Calculations on CuC5 (P-3m1) with r2SCAN+rVV10 yield a formation energy of 0.02 eV per atom.
With r2SCAN+rVV10, we obtain for orthorhombic AlNbMoO7 (Pnma) a formation energy of -2.64 eV per atom.
With r2SCAN+U, we obtain for monoclinic GdNi3O6 (C2/m) a bulk modulus of 132 GPa.
Calculations on trigonal NiGa2ZrN4 (P-3m1) with r²SCAN yield a volume of 12.6 Å³ per atom.
Calculations on BaYAuTeSe2 (Cmcm) with HSE yield a calculated band gap of 1.56 eV.
Calculations on monoclinic Na2Ni2(SO4)3 (C2/c) with r2SCAN+U yield a formation energy of -1.72 eV per atom.
With r2SCAN+rVV10, we obtain for monoclinic InGaSe2 (Pm) a shear modulus of 17 GPa and a Young's modulus of 43 GPa.
With r2SCAN+rVV10, we obtain for monoclinic NiBBi (Pc) a volume of 16.7 Å³ per atom.
With r²SCAN, we obtain for the (110) surface of ScTaCo6 (Fm-3m) a surface energy of 2.36 J/m².
With r2SCAN+rVV10, we obtain for monoclinic Bi4Ni3S9 (C2/m) a formation energy of -0.42 eV per atom.
With GGA-PBEsol, we obtain for orthorhombic VCo2Ni6Si2 (Immm) a volume of 10.9 Å³ per atom.
With r2SCANh, we obtain for tetragonal Ba2SnTcO6 (P4/mmm) a formation energy of -2.45 eV per atom.
Calculations on tetragonal Zn2InSbN4 (I-4) with HSE yield a calculated band gap of 1.19 eV.
Calculations on MgAl2O4 spinel (Fd-3m) with the RPA on formation and cohesion (on r2SCAN's orbitals) yield a cohesive energy by the RPA of 5.88 eV per atom and a formation energy by the RPA of -3.36 eV per atom. As measured, MgAl2O4 (Fd-3m) has a cohesive energy of 6.101 eV per atom and a formation enthalpy of -2288 kJ/mol (spinel, 298 K).
Calculations on rhombohedral HgSbSe (R-3m) with r2SCAN+D4 yield a shear modulus of 6 GPa and a Young's modulus of 16 GPa.
With diffusion Monte Carlo on cohesion (with LDA's fixed nodes, against r2SCAN), we obtain for Be3N2 (P63/mmc) a correction by diffusion Monte Carlo to the cohesive energy of -0.22 eV per atom.
Calculations on ilmenite-type NaNbO3 (R-3) with r²SCAN yield a net magnetic moment of 0.00 μB per atom.
With r2SCAN+rVV10, we obtain for orthorhombic Ge2TeS6 (Cmmm) a density of 3.41 g/cm³, an energy above competing phases of 143 meV/atom, a cohesive energy of 3.36 eV/atom and a states at Fermi level of 0.36 per eV per atom.
Calculations on FeRhO2(SO4) (P-1) with r2SCAN+U+rVV10 (remark: the magnetic order is undecided) yield a largest atomic moment of 3.80 μB, a magnetisation of 0.01 T, a size of the spin polarisation at Fermi level of 27 % and a lead of parallel spins over the best other order of -9 meV per magnetic atom.
With r2SCAN+rVV10, we obtain for monoclinic RhZrSbSe5 (Pm) a volume of 23.6 Å³ per atom.
With r²SCAN, we obtain for Ba2C3 (C2/m) a density of 4.96 g/cm³, an energy above competing phases of 37 meV/atom and a cohesive energy of 5.48 eV/atom.
With r²SCAN, we obtain for triclinic Na4MoSe5 (P1) a calculated band gap of 0.52 eV.
With r²SCAN, we obtain for tetragonal Bi2NiO6(100) (P4_2/mnm) a surface energy of 1.03 J/m².
Calculations on triclinic CrAuAl2 (P-1) with r²SCAN yield a density of 7.89 g/cm³, an energy above competing phases of 154 meV/atom, a cohesive energy of 3.73 eV/atom and a states at Fermi level of 0.31 per eV per atom.